Simulation summary

Compound, Symmetry, Method, Formation energy [eV/atom]
ZrAg, Cmcm, r²SCAN, 0.0